DFT results

We ran r2SCAN on Sn2Ge5C (space group R3m) and found that its lowest ω_opt(Γ) (< 0 if imaginary) is 27.48 1/cm.